Relaxed structures from a DFT study of an O vacancy holding one H in amorphous In-Sn-Zn oxide (In:Sn:Zn = 4:1:1)

They can include metastable forms and reference structures, such as a clean host or a free molecule. Learned potentials proposed many of the starting structures, and made any amorphous part.

A periodic cell (HIn40O89Sn10Zn10, charge +1), relaxed in r2SCAN:
150
Lattice="12.5152 0 0 0 12.5152 0 0 0 12.5152" pbc="T T T"
In 3.368 3.3 0.109
Zn 9.546 1.896 0.215
O 6.812 7.448 0.208
Sn 6.817 9.519 0.172
Zn 4.753 6.558 0.393
Sn 9.524 11.32 0.482
In 12.243 2.777 0.711
O 1.543 7.452 0.821
O 4.914 9.593 0.793
In 6.196 0.716 0.914
O 7.757 2.131 0.856
In 10.596 8.548 0.944
O 5.219 2.781 1.016
Zn 9.508 4.863 1.035
In 3.336 10.976 0.968
O 10.528 0.404 1.125
O 3.45 5.251 1.1
O 7.494 11.387 1.093
O 1.752 3.27 1.495
O 7.52 4.991 1.458
In 1.257 5.407 1.464
O 10.373 3.264 1.619
O 1.322 11.356 1.616
O 4.432 0.031 1.734
O 9.481 6.862 1.757
Sn 7.384 6.86 2.201
O 7.13 8.913 2.3
O 9.86 10.14 2.296
O 5.278 6.88 2.374
In 6.815 3.332 2.531
O 11.905 8.294 2.627
O 12.002 5.23 2.696
O 12.43 1.876 2.757
O 2.993 9.675 2.752
In 1.49 8.217 2.88
In 4.981 8.968 2.942
In 10.913 0.472 3.147
In 4.047 5.257 3.207
In 7.788 10.707 3.239
O 6.539 1.334 3.277
In 1.84 2.342 3.443
O 2.07 6.268 3.366
In 10.735 6.633 3.493
In 1.646 11.265 3.668
O 9.018 12.282 3.727
In 4.745 0.34 3.782
O 3.642 3.188 3.798
In 11.389 3.497 3.758
O 5.641 10.888 3.879
O 5.834 4.458 4.019
O 2.628 0.485 4.103
O 8.023 6.604 4.133
In 11.186 9.776 4.148
O 8.42 3.586 4.163
O 12.088 11.696 4.258
In 8.295 1.535 4.471
O 0.904 9.479 4.575
O 10.531 1.825 4.821
O 0.828 3.703 4.859
O 4.724 8.304 4.927
O 10.482 8.029 4.992
O 10.712 5.077 5.145
O 7.883 9.844 5.142
H 9.796 4.753 5.177
Zn 1.699 5.519 5.195
In 7.321 4.953 5.395
O 3.725 5.358 5.472
In 4.538 3.353 5.722
In 8.519 7.982 5.668
O 4.8 1.148 5.764
In 5.278 10.091 5.94
O 3.265 11.036 5.97
O 2.152 7.412 6.15
O 10.48 10.586 6.311
O 8.317 0.842 6.435
O 0.921 1.067 6.36
In 11.951 12.178 6.394
Sn 4.299 7.014 6.502
In 1.969 9.505 6.451
In 2.939 0.527 6.655
O 6.503 3.373 6.681
O 6.276 6.372 6.661
In 8.439 11.129 6.768
Zn 6.293 0.742 6.949
In 0.869 3.088 6.909
O 8.926 6.11 6.855
O 6.394 11.358 7.021
Sn 9.879 2.197 7.075
O 2.964 2.753 7.101
O 0.596 5.226 7.18
In 10.993 5.763 7.323
O 4.739 8.715 7.513
O 0.524 10.73 7.492
Zn 11.41 9.41 7.63
O 11.964 7.591 7.698
O 8.039 8.663 7.691
O 10.885 0.643 7.924
Sn 1.409 6.984 8.05
O 3.327 6.271 8.223
Sn 7.52 6.746 8.253
O 2.042 8.855 8.519
O 8.642 2.31 8.695
Sn 6.647 3.185 8.74
O 5.955 1.227 8.798
O 2.842 0.469 8.851
O 8.466 11.487 8.927
O 4.82 3.893 8.97
O 0.803 2.895 9.109
O 7.692 4.913 9.186
In 3.066 2.715 9.269
O 10.985 5.064 9.396
O 10.566 9.86 9.384
In 1.733 10.858 9.369
O 5.964 7.01 9.563
In 4.835 8.872 9.602
O 3.896 10.703 9.589
In 10.452 11.995 9.622
In 8.457 9.443 9.746
O 8.722 7.325 9.933
In 4.254 5.622 9.996
O 1.004 6.597 10.026
In 7.463 0.526 10.129
In 9.41 3.668 10.165
O 12.509 12.078 10.157
Zn 12.463 1.576 10.286
In 0.472 4.582 10.367
Sn 4.115 0.005 10.47
O 7.333 2.701 10.694
Zn 10.41 6.492 10.701
O 6.553 9.611 10.671
O 2.645 4.334 10.761
Zn 11.668 9.362 10.841
O 3.824 1.904 11.058
O 3.716 7.527 11.132
O 1.088 9.617 11.051
O 10.762 2.43 11.17
In 7.354 6.164 11.176
O 9.188 12.485 11.307
Sn 1.741 7.807 11.428
O 5.895 12.429 11.433
O 5.563 5.156 11.657
O 9.182 5.178 11.652
O 2.658 11.758 11.676
O 11.429 7.682 11.756
O 0.706 1.428 12.064
Zn 6.438 3.433 12.179
O 8.845 9.525 12.164
In 0.514 11.894 12.316
O 0.032 4.709 12.353
O 11.332 10.536 12.424

A periodic cell (HIn40O89Sn10Zn10, charge +1), relaxed in HSE06:
150
Lattice="12.5152 0 0 0 12.5152 0 0 0 12.5152" pbc="T T T"
In 3.379 3.322 0.103
Zn 9.55 1.91 0.208
O 6.812 7.442 0.221
Sn 6.818 9.507 0.192
Zn 4.791 6.526 0.403
Sn 9.506 11.318 0.489
In 12.261 2.783 0.727
O 7.738 2.139 0.819
O 1.549 7.436 0.806
O 4.926 9.606 0.817
In 6.195 0.711 0.93
O 5.231 2.772 0.952
Zn 9.488 4.871 1.035
In 10.556 8.553 0.972
In 3.337 10.964 1.015
O 10.48 0.402 1.136
O 3.461 5.249 1.114
O 7.483 11.386 1.09
O 1.769 3.263 1.492
O 7.529 5.018 1.494
In 1.277 5.402 1.46
O 10.393 3.278 1.591
O 1.307 11.304 1.623
O 4.448 0.011 1.752
O 9.478 6.869 1.816
Sn 7.378 6.87 2.233
O 7.132 8.918 2.306
O 9.862 10.152 2.31
O 5.276 6.902 2.387
In 6.776 3.348 2.491
O 11.915 8.312 2.624
O 12.034 5.226 2.689
O 12.432 1.869 2.76
O 3 9.665 2.772
In 1.491 8.229 2.865
In 4.989 8.973 2.966
In 10.888 0.484 3.147
In 4.031 5.286 3.218
In 7.798 10.708 3.245
O 6.508 1.363 3.265
In 1.841 2.332 3.438
O 2.064 6.286 3.367
In 10.795 6.639 3.485
In 1.599 11.279 3.66
O 8.976 12.33 3.688
In 4.749 0.316 3.793
O 3.599 3.226 3.819
In 11.425 3.51 3.753
O 5.656 10.877 3.906
O 5.804 4.473 3.961
O 2.626 0.467 4.064
O 8.362 3.612 4.171
O 7.939 6.646 4.175
In 11.172 9.776 4.156
O 12.049 11.704 4.269
In 8.27 1.574 4.452
O 0.906 9.501 4.576
O 10.49 1.88 4.755
O 0.826 3.676 4.869
O 10.498 8.016 4.976
O 4.734 8.325 4.959
H 9.767 4.769 5.113
O 10.685 5.083 5.109
O 8.031 9.864 5.121
Zn 1.712 5.498 5.206
In 7.25 4.973 5.362
O 3.738 5.381 5.48
In 4.485 3.357 5.725
In 8.548 7.982 5.681
O 4.774 1.146 5.758
In 5.245 10.105 5.975
O 3.263 11.04 6.032
O 2.168 7.42 6.165
O 10.513 10.568 6.332
O 8.39 0.876 6.408
O 0.93 1.026 6.39
In 1.97 9.496 6.449
In 11.985 12.126 6.433
Sn 4.303 7.029 6.521
O 6.435 3.408 6.636
In 2.947 0.53 6.694
O 6.26 6.366 6.686
In 8.485 11.18 6.734
Zn 6.325 0.758 6.892
In 0.814 3.06 6.924
O 8.942 6.122 6.883
O 6.443 11.376 6.934
Sn 10.037 2.185 7.006
O 2.929 2.757 7.11
O 0.606 5.224 7.172
In 11.002 5.757 7.32
O 4.74 8.727 7.539
O 0.537 10.691 7.519
O 11.982 7.57 7.691
O 8.018 8.646 7.686
Zn 11.406 9.382 7.663
O 10.863 0.574 7.933
Sn 1.42 6.968 8.048
O 3.34 6.263 8.225
Sn 7.512 6.747 8.256
O 8.73 2.647 8.453
O 2.044 8.829 8.513
O 6.091 1.251 8.728
Sn 6.703 3.203 8.674
O 2.895 0.485 8.866
O 8.462 11.475 8.908
O 4.861 3.844 9.009
O 0.817 2.891 9.138
O 7.625 4.961 9.227
In 3.079 2.719 9.271
O 11.008 5.085 9.397
O 10.551 9.836 9.412
In 1.704 10.788 9.385
O 5.958 7.038 9.571
In 4.837 8.879 9.625
In 10.45 11.956 9.644
In 8.434 9.439 9.717
O 3.844 10.684 9.66
O 8.703 7.342 9.938
In 4.301 5.605 9.976
O 1.014 6.598 10.029
In 7.417 0.453 10.14
In 9.437 3.689 10.133
O 0 12.047 10.163
Zn 12.446 1.565 10.303
In 0.5 4.587 10.361
Sn 4.03 12.505 10.535
O 7.438 2.632 10.603
Zn 10.387 6.496 10.701
O 6.56 9.629 10.69
O 2.679 4.351 10.751
Zn 11.648 9.334 10.887
O 3.755 1.891 11.077
O 10.727 2.403 11.125
O 3.732 7.518 11.126
O 1.076 9.564 11.052
In 7.354 6.176 11.176
O 9.159 12.428 11.29
Sn 1.779 7.784 11.423
O 5.837 12.462 11.427
O 5.595 5.127 11.648
O 9.165 5.166 11.641
O 2.626 11.734 11.744
O 11.367 7.673 11.803
O 0.641 1.391 12.093
Zn 6.466 3.358 12.077
O 8.835 9.518 12.214
O 0.083 4.682 12.343
In 0.496 11.874 12.337
O 11.313 10.55 12.433

A periodic cell (HIn40O89Sn10Zn10, charge +1), relaxed in r2SCAN:
150
Lattice="12.5152 0 0 0 12.5152 0 0 0 12.5152" pbc="T T T"
In 3.34 3.336 0.067
Zn 9.53 1.879 0.168
O 6.784 7.433 0.209
Sn 6.795 9.507 0.182
Zn 4.756 6.554 0.375
Sn 9.517 11.301 0.514
In 12.227 2.811 0.743
O 7.71 2.11 0.801
O 1.538 7.464 0.833
O 4.892 9.609 0.807
In 6.185 0.673 0.901
O 5.189 2.754 0.922
Zn 9.524 4.865 1.023
In 10.587 8.502 0.971
In 3.297 10.976 1.007
O 10.563 0.386 1.102
O 3.454 5.261 1.1
O 7.476 11.376 1.1
O 10.324 3.219 1.54
O 1.762 3.278 1.482
O 7.54 4.993 1.481
In 1.264 5.421 1.452
O 4.424 0.031 1.75
O 1.291 11.384 1.667
O 9.474 6.841 1.804
Sn 7.37 6.856 2.219
O 7.113 8.911 2.293
O 9.842 10.108 2.306
In 6.657 3.353 2.412
O 5.26 6.898 2.369
O 12.005 5.202 2.615
O 11.896 8.266 2.655
O 12.447 1.919 2.799
O 2.974 9.683 2.778
In 1.475 8.218 2.907
In 4.965 8.974 2.949
In 10.912 0.53 3.132
In 4.043 5.297 3.22
In 7.795 10.68 3.244
O 6.513 1.413 3.284
In 1.91 2.332 3.394
O 2.06 6.268 3.386
In 10.738 6.571 3.554
O 9.002 12.303 3.63
In 1.619 11.279 3.714
In 4.746 0.338 3.791
O 3.718 3.179 3.751
In 11.573 3.567 3.883
O 5.646 10.899 3.886
O 5.872 4.513 3.97
O 2.634 0.49 4.114
In 11.181 9.77 4.146
O 7.95 6.671 4.163
O 8.333 3.614 4.255
O 12.04 11.717 4.274
H 9.237 3.95 4.404
In 8.242 1.487 4.458
O 0.888 9.496 4.608
O 10.427 1.918 4.741
O 0.962 3.669 4.871
O 4.719 8.316 4.938
O 10.483 8.037 5.008
O 10.646 5.055 5.072
Zn 1.718 5.525 5.237
O 7.878 9.868 5.16
In 7.268 5.079 5.439
O 3.748 5.369 5.467
In 4.525 3.355 5.71
In 8.539 8.015 5.696
O 4.811 1.146 5.763
In 5.279 10.099 5.946
O 3.254 11.043 5.968
O 2.15 7.422 6.158
O 10.467 10.555 6.337
O 8.364 0.84 6.419
O 0.906 1.022 6.379
In 11.956 12.112 6.435
Sn 4.268 7.038 6.524
In 1.983 9.503 6.485
O 6.479 3.436 6.619
In 2.942 0.528 6.665
O 6.224 6.428 6.728
In 8.441 11.121 6.812
Zn 6.321 0.738 6.919
In 0.833 3.051 6.931
O 8.861 6.147 6.866
Sn 10.036 2.192 6.995
O 6.391 11.359 7.041
O 2.953 2.743 7.083
O 0.629 5.213 7.131
In 10.974 5.71 7.132
O 4.673 8.76 7.526
O 0.511 10.684 7.531
Zn 11.375 9.357 7.65
O 11.931 7.542 7.66
O 8.035 8.717 7.721
O 10.86 0.588 7.937
Sn 1.371 6.964 8.05
O 3.307 6.264 8.226
Sn 7.507 6.799 8.29
O 8.714 2.625 8.443
O 2.011 8.823 8.548
O 6.041 1.267 8.739
Sn 6.697 3.22 8.662
O 2.851 0.482 8.855
O 4.853 3.882 8.962
O 8.459 11.501 8.957
O 0.824 2.879 9.12
In 3.087 2.726 9.245
O 7.63 4.974 9.233
O 10.997 5.084 9.315
O 10.562 9.865 9.41
In 1.675 10.816 9.405
O 5.943 7.056 9.594
In 4.813 8.887 9.621
O 3.823 10.689 9.649
In 10.445 12.004 9.675
In 8.455 9.459 9.796
In 4.282 5.621 9.976
O 0.976 6.598 10.031
O 8.707 7.349 9.96
In 7.403 0.466 10.143
In 9.454 3.703 10.104
O 12.504 12.074 10.195
Zn 12.464 1.579 10.304
In 0.461 4.58 10.335
Sn 4.025 12.512 10.514
O 7.437 2.638 10.594
Zn 10.423 6.498 10.634
O 2.655 4.353 10.73
O 6.533 9.651 10.685
Zn 11.654 9.346 10.873
O 3.815 1.915 11.046
O 10.727 2.369 11.072
O 3.715 7.51 11.149
O 1.073 9.594 11.086
In 7.367 6.135 11.2
O 9.144 12.461 11.341
Sn 1.742 7.787 11.433
O 5.83 12.423 11.425
O 5.575 5.106 11.648
O 9.212 5.175 11.631
O 2.598 11.775 11.737
O 11.402 7.66 11.766
Zn 6.41 3.322 12.028
O 0.673 1.447 12.097
O 8.825 9.513 12.181
O 0.054 4.7 12.324
In 0.454 11.922 12.377
O 11.319 10.513 12.45

A periodic cell (HIn40O89Sn10Zn10, charge +1), relaxed in HSE06:
150
Lattice="12.5152 0 0 0 12.5152 0 0 0 12.5152" pbc="T T T"
Zn 9.496 1.732 0.017
In 3.351 3.374 0.061
O 6.802 7.41 0.221
Sn 6.805 9.477 0.218
Zn 4.777 6.532 0.378
Sn 9.501 11.254 0.575
O 7.659 2.075 0.721
O 5.183 2.749 0.849
In 12.264 2.83 0.839
O 1.523 7.43 0.832
O 4.906 9.619 0.832
In 6.181 0.636 0.877
Zn 9.487 4.842 0.957
In 10.565 8.472 0.993
In 3.3 10.97 1.039
O 10.552 0.336 1.128
O 3.448 5.265 1.122
O 7.455 11.34 1.135
O 10.274 3.14 1.157
O 1.79 3.258 1.503
O 7.55 4.984 1.49
In 1.256 5.406 1.477
O 1.288 11.367 1.671
O 4.451 0.011 1.762
O 9.475 6.801 1.823
Sn 7.364 6.836 2.239
In 6.593 3.346 2.336
O 7.115 8.892 2.317
O 5.254 6.917 2.371
O 9.841 10.083 2.357
O 11.95 5.072 2.604
O 11.903 8.221 2.654
O 2.973 9.663 2.781
O 12.413 1.963 2.86
In 1.473 8.217 2.896
In 4.974 8.979 2.968
In 10.884 0.537 3.142
In 4.037 5.322 3.229
O 6.491 1.462 3.294
In 7.799 10.675 3.272
In 1.925 2.326 3.407
O 2.02 6.26 3.393
In 10.757 6.531 3.542
O 8.954 12.362 3.586
In 1.585 11.285 3.701
In 4.756 0.328 3.796
O 3.707 3.214 3.773
O 5.888 4.555 3.864
O 5.655 10.898 3.914
O 2.634 0.474 4.061
In 11.647 3.57 4.059
O 7.922 6.698 4.182
In 11.179 9.745 4.161
O 8.365 3.658 4.349
O 12.012 11.715 4.27
In 8.215 1.535 4.455
H 9.26 3.977 4.549
O 0.888 9.508 4.596
O 10.408 1.943 4.747
O 1.033 3.651 4.927
O 10.491 8.002 4.974
O 4.722 8.346 4.963
O 10.708 5.088 5.132
O 7.957 9.89 5.171
Zn 1.755 5.534 5.286
In 7.192 5.11 5.398
O 3.789 5.408 5.465
In 4.456 3.352 5.726
In 8.571 8.03 5.705
O 4.777 1.136 5.757
In 5.266 10.119 5.974
O 3.252 11.046 6.003
O 2.171 7.44 6.172
O 10.487 10.514 6.329
O 8.378 0.858 6.394
O 0.918 0.989 6.409
In 11.976 12.066 6.439
Sn 4.289 7.071 6.544
In 1.977 9.508 6.478
O 6.385 3.499 6.567
In 2.942 0.521 6.701
O 6.242 6.472 6.729
In 8.485 11.155 6.829
Zn 6.324 0.73 6.879
O 8.897 6.216 6.897
Sn 10.125 2.158 6.955
In 0.793 3.029 6.983
O 6.428 11.359 7.02
O 2.929 2.748 7.1
O 0.65 5.234 7.155
In 10.991 5.76 7.173
O 0.525 10.664 7.54
O 4.695 8.783 7.553
O 11.952 7.568 7.701
O 8.053 8.754 7.741
Zn 11.358 9.387 7.734
O 10.781 0.482 7.862
Sn 1.391 6.975 8.058
O 8.759 2.959 8.162
O 3.33 6.279 8.223
Sn 7.52 6.844 8.291
O 2.026 8.821 8.533
Sn 6.731 3.272 8.578
O 6.12 1.331 8.668
O 2.909 0.512 8.858
O 4.886 3.874 8.993
O 8.46 11.556 8.979
In 3.131 2.741 9.245
O 0.886 2.899 9.157
O 7.57 5.032 9.222
O 11.046 5.065 9.335
In 1.632 10.749 9.427
O 10.547 9.97 9.468
O 5.947 7.101 9.595
In 4.837 8.924 9.644
O 3.766 10.677 9.72
In 8.472 9.503 9.806
In 10.415 12.186 9.767
In 9.491 3.657 10.012
In 4.33 5.637 9.959
O 1.01 6.612 10.038
O 8.705 7.383 9.969
In 7.346 0.45 10.124
O 0.013 12.043 10.206
Zn 0.012 1.56 10.276
In 0.537 4.606 10.339
O 7.523 2.624 10.482
O 10.556 1.938 10.579
Zn 10.405 6.481 10.631
Sn 3.937 12.51 10.56
O 2.709 4.392 10.73
O 6.559 9.67 10.722
Zn 11.618 9.353 10.915
O 3.711 1.906 11.071
O 1.059 9.543 11.097
In 7.376 6.144 11.175
O 3.732 7.515 11.163
Sn 1.776 7.773 11.449
O 9.025 12.386 11.434
O 5.768 12.468 11.388
O 9.196 5.113 11.541
O 5.607 5.097 11.636
O 11.349 7.653 11.779
O 2.562 11.774 11.802
Zn 6.455 3.282 11.947
O 0.529 1.436 12.125
O 0.119 4.66 12.318
O 8.828 9.476 12.255
In 0.419 11.914 12.402
O 11.31 10.497 12.504

A periodic cell (HIn40O89Sn10Zn10, charge +1), relaxed in r2SCAN:
150
Lattice="12.5152 0 0 0 12.5152 0 0 0 12.5152" pbc="T T T"
In 3.246 3.415 0.036
O 11.373 10.409 0.03
Zn 9.379 1.759 0.121
O 6.771 7.336 0.237
Sn 6.842 9.394 0.249
Zn 4.732 6.564 0.378
Sn 9.528 11.128 0.577
O 7.552 2.021 0.671
O 5.064 2.734 0.794
In 12.206 2.896 0.82
O 4.897 9.491 0.811
In 6.125 0.538 0.866
Zn 9.556 4.901 0.93
O 1.475 7.486 0.877
In 10.695 8.387 0.949
In 3.258 10.834 0.912
O 10.42 0.328 1.078
O 3.41 5.29 1.142
O 7.444 11.272 1.144
O 10.208 3.152 1.156
O 1.719 3.247 1.502
O 7.6 4.929 1.49
In 1.21 5.443 1.545
O 1.278 11.306 1.585
O 4.35 12.416 1.665
O 9.521 6.777 1.765
In 6.495 3.331 2.184
Sn 7.419 6.788 2.219
O 5.313 6.813 2.422
O 7.128 8.829 2.373
O 9.844 10.189 2.477
O 11.852 5.047 2.646
O 11.863 8.206 2.7
O 2.975 9.673 2.781
O 12.266 2.023 2.864
In 1.45 8.238 2.924
In 4.979 8.938 2.939
In 10.791 0.555 3.134
O 6.27 1.378 3.068
In 4.077 5.297 3.237
In 7.825 10.698 3.257
In 1.867 2.372 3.404
O 2.018 6.278 3.401
O 8.856 0.026 3.623
In 10.679 6.536 3.612
In 1.548 11.298 3.626
In 4.622 0.204 3.716
O 3.724 3.223 3.683
O 5.664 10.881 3.864
O 2.564 0.513 4.032
O 6.098 4.308 4
O 8.151 6.507 4.121
In 11.534 3.567 4.175
In 11.153 9.794 4.22
O 12.024 11.767 4.189
In 7.721 1.508 4.453
O 0.853 9.53 4.582
O 1.042 3.721 4.871
O 4.761 8.305 4.91
O 10.437 8.051 5.041
O 8.781 3.177 5.085
O 7.834 9.846 5.144
O 10.97 1.718 5.259
O 10.854 5.17 5.266
Zn 1.755 5.623 5.264
O 3.836 5.391 5.411
In 7.563 4.932 5.481
In 4.637 3.348 5.596
O 4.9 1.095 5.656
In 8.46 7.974 5.66
In 5.268 10.08 5.921
O 3.282 11.067 5.889
O 2.238 7.478 6.126
O 8.125 0.673 6.328
O 10.489 10.691 6.282
In 11.944 12.358 6.348
O 1.05 1.11 6.411
In 1.951 9.566 6.431
Sn 4.376 7.039 6.505
O 6.461 3.499 6.632
O 6.383 6.521 6.619
In 3.023 0.524 6.659
Sn 9.595 2.003 6.709
In 1.098 3.142 6.901
O 8.921 6.246 6.906
In 8.387 10.984 6.852
O 3.172 2.751 7.039
Zn 6.165 0.587 7.068
O 0.716 5.278 7.122
In 11.031 5.956 7.197
O 6.314 11.241 7.158
O 4.744 8.746 7.526
O 0.546 10.853 7.452
O 12.065 7.727 7.624
Zn 11.431 9.542 7.626
O 8.118 8.845 7.723
O 10.83 0.863 7.861
Sn 1.465 7.028 8.026
O 8.878 3.109 8.14
O 3.37 6.273 8.18
Sn 7.539 6.952 8.305
O 2.061 8.91 8.473
Sn 6.753 3.372 8.62
O 6.202 1.391 8.75
O 2.955 0.524 8.827
O 8.508 11.688 8.819
O 1.02 2.927 9.017
O 4.914 3.977 9.042
In 3.224 2.785 9.213
O 7.621 5.136 9.198
O 11.019 5.212 9.227
O 10.612 10.018 9.376
In 1.7 10.83 9.369
O 5.934 7.128 9.598
In 4.858 8.942 9.632
In 10.443 12.221 9.644
O 3.853 10.714 9.663
In 8.523 9.701 9.914
In 4.253 5.717 10.005
O 1.03 6.576 9.965
O 8.706 7.511 10.002
In 9.633 3.609 10.073
O 0.039 12.124 10.132
In 7.599 0.617 10.206
Zn 0.289 1.565 10.163
In 0.427 4.58 10.321
Sn 4.059 0.023 10.512
O 7.455 2.854 10.492
O 9.664 1.502 10.65
H 11.538 3.123 10.562
Zn 10.402 6.583 10.554
O 2.645 4.386 10.724
Zn 11.641 9.418 10.835
O 6.585 9.654 10.776
O 3.771 1.935 11.044
O 1.083 9.611 11.046
In 7.388 6.104 11.161
O 3.62 7.529 11.176
O 8.958 11.595 11.23
O 5.894 0.003 11.333
O 9.284 5.174 11.514
Sn 1.603 7.756 11.459
O 5.546 5.141 11.651
O 11.561 7.655 11.671
O 2.586 11.817 11.704
Zn 6.195 3.246 11.821
O 0.396 1.45 12.073
In 0.425 11.906 12.332
O 0.136 4.762 12.366
O 8.901 9.226 12.486

A periodic cell (HIn40O89Sn10Zn10, charge +1), relaxed in HSE06:
150
Lattice="12.5152 0 0 0 12.5152 0 0 0 12.5152" pbc="T T T"
In 3.252 3.417 0.032
O 11.369 10.424 0.028
Zn 9.382 1.751 0.114
O 6.795 7.338 0.252
Sn 6.843 9.39 0.266
Zn 4.762 6.534 0.399
Sn 9.525 11.124 0.568
O 7.548 2.028 0.677
In 6.135 0.546 0.838
O 5.079 2.747 0.759
In 12.219 2.898 0.812
O 1.5 7.46 0.85
O 4.912 9.507 0.835
Zn 9.498 4.89 0.907
In 10.657 8.377 0.962
In 3.281 10.846 0.954
O 10.385 0.318 1.09
O 10.228 3.169 1.096
O 7.444 11.273 1.14
O 3.43 5.269 1.165
O 1.732 3.221 1.496
O 7.571 4.92 1.533
In 1.238 5.43 1.548
O 1.287 11.293 1.594
O 4.394 12.419 1.675
O 9.514 6.758 1.805
In 6.444 3.33 2.204
Sn 7.415 6.787 2.236
O 5.313 6.824 2.433
O 7.127 8.829 2.379
O 9.852 10.186 2.467
O 11.901 5.038 2.664
O 11.875 8.205 2.67
O 2.982 9.66 2.782
O 12.259 2.032 2.866
In 1.451 8.243 2.887
In 4.99 8.943 2.959
In 10.81 0.55 3.12
O 6.282 1.396 3.096
In 7.833 10.701 3.245
In 4.079 5.314 3.258
In 1.876 2.37 3.399
O 2.023 6.295 3.392
O 8.879 0.027 3.6
In 10.736 6.53 3.597
In 1.539 11.301 3.625
In 4.642 0.209 3.725
O 3.711 3.243 3.701
O 5.665 10.882 3.886
O 2.572 0.503 3.989
O 6.067 4.318 4.003
O 8.086 6.522 4.142
In 11.568 3.571 4.193
In 11.147 9.8 4.209
O 12.022 11.773 4.196
In 7.779 1.515 4.421
O 0.85 9.533 4.554
O 1.059 3.697 4.887
O 4.749 8.325 4.93
O 10.448 8.046 4.994
O 8.752 3.189 5.111
O 7.924 9.862 5.112
O 10.964 1.752 5.276
O 10.883 5.182 5.258
Zn 1.762 5.619 5.26
O 3.836 5.409 5.418
In 7.525 4.944 5.479
In 4.619 3.357 5.607
In 8.488 7.983 5.635
O 4.859 1.096 5.668
In 5.212 10.096 5.943
O 3.244 11.064 5.918
O 2.23 7.474 6.136
O 8.145 0.675 6.297
O 10.503 10.685 6.277
O 1.05 1.104 6.441
In 1.915 9.551 6.416
In 11.942 12.355 6.357
Sn 4.364 7.053 6.517
O 6.429 3.537 6.645
O 6.352 6.52 6.631
In 3.019 0.526 6.68
Sn 9.588 2.006 6.715
In 8.394 10.984 6.833
In 1.112 3.137 6.921
O 8.911 6.263 6.885
Zn 6.186 0.6 7.036
O 3.17 2.77 7.061
O 0.719 5.26 7.131
O 6.327 11.25 7.103
In 11.017 5.947 7.195
O 0.541 10.841 7.449
O 4.729 8.754 7.542
O 12.063 7.707 7.605
Zn 11.42 9.531 7.637
O 8.108 8.843 7.686
O 10.804 0.833 7.848
Sn 1.455 7.006 8.022
O 8.905 3.134 8.132
O 3.369 6.275 8.182
Sn 7.525 6.968 8.273
O 2.031 8.886 8.448
Sn 6.774 3.391 8.618
O 6.294 1.414 8.709
O 3.023 0.555 8.82
O 8.507 11.664 8.81
O 1.018 2.921 9.044
O 4.936 3.941 9.102
In 3.233 2.787 9.234
O 7.599 5.165 9.168
O 11.016 5.222 9.215
O 10.608 10.013 9.39
In 1.668 10.759 9.365
O 5.932 7.147 9.581
In 4.859 8.952 9.642
In 10.445 12.207 9.644
O 3.808 10.703 9.683
In 8.507 9.715 9.9
In 4.272 5.712 9.992
O 1.026 6.575 9.97
O 8.683 7.538 9.971
In 9.641 3.602 10.079
O 0.063 12.086 10.122
In 7.609 0.623 10.183
Zn 0.384 1.508 10.171
In 0.423 4.582 10.326
Sn 4.011 0.01 10.536
O 7.489 2.875 10.48
Zn 10.37 6.58 10.541
O 9.655 1.475 10.626
H 11.497 3.187 10.614
O 2.668 4.403 10.724
O 6.581 9.65 10.795
Zn 11.622 9.388 10.862
O 1.071 9.559 11.037
O 3.608 1.889 11.078
In 7.379 6.16 11.121
O 3.64 7.533 11.152
O 8.947 11.581 11.225
O 5.865 0.059 11.297
Sn 1.651 7.737 11.445
O 9.236 5.183 11.493
O 5.573 5.171 11.642
O 11.486 7.642 11.696
O 2.585 11.773 11.744
Zn 6.288 3.304 11.854
O 0.324 1.407 12.077
In 0.435 11.878 12.341
O 0.197 4.742 12.37
O 8.891 9.23 12.511
